Within HSE06, nitrogen substituting for oxygen near the interface of amorphous SiO2 on amorphous InGaZnO4 (within non-crystalline InGaZnO4, 1.3 Å from interface no. 1) (remark: one site in one model; shallow levels aren't counted; includes a wider rearrangement of the stack; a more oxidized form may be more stable) is found to have a stable defect charge at EF − EV = 0, with EV that of a-InGaZnO4 of 5 e and an equilibrium defect charge in the n-type limit, EF = EC of amorphous InGaZnO4 of -1 e.